First-principles data

| Crystal | Symmetry | Case | Theory | Remark | Result |
|---|---|---|---|---|---|
| CO adsorbate on a clean amorphous Al₂O₃ substrate | - | adsorbed as the whole molecule, 0.90 per square nanometre | rev-vdW-DF2//r2SCAN+rVV10 | not checked against measurements; one small patch, and a learned potential made the glass | adsorption energy (negative if bound) -0.60 eV |
| the transition state of the gas-phase ligand exchange InF3 + Si(CH3)3(N(CH3)2) → In(N(CH3)2)F2 + SiF(CH3)3 | - | singlet path | ωB97X-D3(BJ) | - | Si-F distance (forming bond) 1.86 Å; Si-F Mayer bond order (forming bond) 0.59 |
| α-cristobalite SiO2(101) with 4.9 single silanols per nm² | - | reaction O-SiHMe2* + O3 → O-SiMe2(OOOH)* (oxidant's insertion; following O-H* + SiH2Me2 → O-SiHMe2* + H2; the grafted Si is bonded to one O of the surface), 1.63 nm² cell | HSE06-D3(BJ)//r2SCAN+rVV10 | not checked against measurements | adsorption energy before reaction (negative if bound) -0.26 eV; reaction energy (from the separated reactants to the product) -3.86 eV; reaction energy (from the separated reactants to the product, at the best site found) -4.05 eV |
| one Re atom on free-standing monolayer 1H-MoSe2 with a vacancy of one Mo and all its six Se neighbours | - | where it lands, in a periodic sheet of 74 atoms | r2SCAN+rVV10 | - | highest filled level relative to the vacuum (on the atom's side) -5.35 eV; lowest empty level relative to the vacuum (on the atom's side) -5.04 eV |
| ZnF₂(110) with a single ZnF₂ unit added | - | ligand transfer F* + HCl → Cl* + HF, which hands Cl to the added Zn atom (originally bonded to 5 F), surface area of 1.65 nm² per cell | r2SCAN+rVV10 | this method missed its lab check on barriers; a more strongly bound state lies off this path; the product has a lower form | overall barrier (largest rise from any state to a later one, desorption included) 0.95 eV |
| cubic OsAl | Pm3̄m, no. 221 | Re diffusing by the vacancy mechanism, on the Al sublattice, in a pair with one Al vacancy | r²SCAN | this method missed its lab check | activation energy of diffusion at a fixed vacancy concentration 5.38 eV |
| decomposition Si(CH₃)₂(CHCH₂)* → Si(CH₃)(CHCH₂)* + CH₃* on θ-CuAl₂(101) with Al/Cu termination | - | - | harmonic transition-state theory on optB88-vdW//rev-vdW-DF2 | the same calculation in rev-vdW-DF2 missed its lab check on barriers | log10 of the forward rate constant in s⁻¹ (200 °C) 2.9; log10 of the forward rate constant in s⁻¹ (300 °C) 4.7; log10 of the forward rate constant in s⁻¹ (400 °C) 5.9 |
| anatase TiO2 | I41/amd | Zn on Ti's site, net spin 1 μB at charge +1 and 0 μB at charge 0 | HISS | the same atoms are lower as another defect; this method missed its lab check | transition level above valence band (+1/0) 1.50 eV; transition level below conduction band (+1/0) 2.96 eV |
| zinc-blende InP | F-43m | C on P's site next to a vacancy of P, charge +1, spin 1/2, about Cs symmetry, nucleus: In with 3 P at 2.52 Å, 4.43 Å from the atom with the most spin, mean of 2 alike | HSE06 | this charge is never the stable one; the isotropic part lacks core polarization | principal ¹¹⁵In hyperfine value (smallest in size) 51.3 MHz; principal ¹¹⁵In hyperfine value (middle in size) 52.0 MHz; principal ¹¹⁵In hyperfine value (largest in size) 163 MHz |
| bare Co(0001) | - | Cl atom (bonded to Hf, and to 3 Co of the surface; one of 2 alike) of intact adsorbed HfCp2Cl2, coverage 1.19 per nm² | PBEsol ΔSCF on r2SCAN+rVV10 geometries | not checked against measurements | core-level Cl 2p3/2 binding-energy shift (relative to Cl bonded to Hf in gaseous HfCp2Cl2, after adding the adsorbate-free surface's work function) 0.27 eV |
| one In atom replacing one Al atom 5.7 Å under the Al-terminated (100) face of NiAl | - | - | rev-vdW-DF2 | this method missed its lab check on pure metals; the clean slab may be magnetic | substitution energy (In taken from gaseous InH3 minus 3/2 H2, Al returned to solid Al) -0.50 eV |
| Nb cluster with 3 atoms on Mo(110) | - | lowest total energy among the structures sampled, no cluster-surface reaction | r2SCAN+rVV10 | this method missed its lab check | binding energy per atom against isolated adatoms (positive if bound) 0.42 eV; energy to detach one atom as an isolated adatom 0.72 eV; energy per atom relative to the bulk metal 0.34 eV; binding energy per atom against free atoms (positive if bound) 6.42 eV |
| ScF3(100) at its sixfold site | - | reaction Sc(py)* + 3 F* → Sc vacancy + ScF3(py)(g) (py = pyridine) at a top Sc atom (originally bonded to 6 F), 1.62 nm² cell | rev-vdW-DF2//r2SCAN+rVV10 | not checked against measurements; a state may be metastable; includes a rearrangement of the surface; the vacancy's form may be peculiar to r2SCAN+rVV10 | desorption energy of the etch product 4.03 eV |
| SiF₂(CH₃)(OSiH₃) + H₂O reaction yielding SiF₂(OH)(CH₃) + SiH₃(OH) in water | - | undissociated solutes at 1 mol L⁻¹ in pure water, no explicit solvent molecules | LC-ωPBE-D3(BJ)/SMD//B3LYP-D4 | checked against only a few measurements | Gibbs energy of reaction at 25 °C 5.9 kJ/mol |
| non-crystalline In–Ga–Zn oxide with [In]:[Ga]:[Zn] = 1:4:1 | - | O atom (bonded to 3 Ga; to 4 Ga without the defect; 3.64 Å from the defect) at an O vacancy (charge +2; the missing O was bonded to 2 Ga and 1 Zn; nearest metals Ga at 1.6 Å, Ga at 2.4 Å, Zn at 2.7 Å, Ga at 3.0 Å and Ga at 3.5 Å) | r²SCAN | not checked against measurements; a learned potential made the glass; includes a lasting rearrangement of the glass; without the cell's charged background, about 0.2 eV higher per unit of positive charge; with the core hole its sign may differ | initial-state O 1s binding-energy shift (relative to its element's mean in the defect-free film) 0.94 eV; initial-state O 1s binding-energy shift (relative to the same atom without the defect) 0.17 eV |
| Ta2C | P-3m1 | interstitial B, most stable site, B next to 6 Ta and 2 C | r²SCAN | - | Bader charge of B -1.72 e; Bader volume of B 11.2 Å³ |
| Al(N(CH₃)₂)2(EtCp)_ads → Al(N(CH₃)₂)(EtCp)_ads + N(CH₃)₂_ads on the Al-terminated RuAl (100) surface | - | - | harmonic transition-state theory on RPBE//rev-vdW-DF2 | an adsorbate's ring lies on the surface, and has nearly left its metal | log10 of the forward rate constant in s⁻¹ (200 °C) 6.6; log10 of the forward rate constant in s⁻¹ (300 °C) 7.8; log10 of the forward rate constant in s⁻¹ (400 °C) 8.7 |
| bare Ru(0001) surface | - | band of the symmetric C-H stretch of CH3 bonded to three Ru (one mode per cell) at the reacting site after the step OMe* → O* + CH3* (earlier: OMe is adsorbed alone), in-plane cell area of 1.0 nm² | r2SCAN+rVV10 | such values missed their lab check in r2SCAN+rVV10; the product may have lower forms | harmonic wavenumber 2778 cm-1; anharmonic wavenumber (Morse estimate) 2633 cm-1; harmonic wavenumber with D in place of H 1992 cm-1 |
| GaP | - | H interstitial, spin state with total moment 1 μB for defect charge 0 and 0 μB for defect charge -1, metastable form of the defect at charge 0 | HISS | one charge is never the lowest (negative U); this method missed its lab check | transition level above valence band (0/-1) 0.96 eV; transition level below conduction band (0/-1) 1.59 eV |
| Sn(N(CH₃)₂)4 + SiH₄ → Sn(N(CH₃)₂)3(SiH₃) + HN(CH₃)₂ (silylation, gas phase) | - | - | ωB97X-D3(BJ) | - | reaction entropy at 298 K and 1 bar 48.7 J/(mol K); zero-point contribution to the reaction enthalpy 10.4 kJ/mol |
| Cl₂ adsorbed at a hydroxylated β-Ga₂O₃(010) surface with 5.8 singly coordinated and 5.8 bridging OH per nm² | - | adsorbed as the whole molecule, 0.73 per square nanometre | RPBE-D3//r2SCAN+rVV10 | not checked against measurements | adsorption energy (negative if bound) -0.39 eV |
| amorphous Ga-Zn oxide (Ga:Zn = 1:5) | - | Zn atom (bonded to 4 O; to 5 O without the defect; 3.85 Å from the defect) at interstitial H (charge +1; as a hydroxyl; nearest metals Zn at 2.4 Å, Zn at 2.5 Å, Zn at 2.5 Å, Zn at 2.6 Å and Zn at 2.8 Å) | HSE06 on r2SCAN geometries | such values missed their lab check; a learned potential made the glass; includes a lasting rearrangement of the glass | quadrupole coupling C_Q of ⁶⁷Zn -15.6 MHz |
| HfSiO4 | I41/amd | La on Hf's site, net spin 2 μB at charge +1 and 1 μB at charge 0 | HSE06 | from an extrapolated curve; such values missed their lab check | relaxation energy (charge 0, from the geometry of charge +1) 1.65 eV; Huang Rhys factor (charge 0, from the geometry of charge +1) 47 |
| ferroelectric orthorhombic (Pca2_1) HfO₂(001) sandwiched between short-circuited Si-terminated NiSi₂(001) electrodes | - | 8 cation planes in the film, lattice mismatch taken up by straining the CaF2-type NiSi₂, sharp-interface monodomain model, polarization relative to the cubic fluorite parent | PBEsol on r2SCAN+rVV10 geometries | not checked against measurements; the electrode is strained by up to 6.7%; an electrode reconstructed | out-of-plane electric field in the film (negative if it opposes the polarization) -0.5 MV/cm |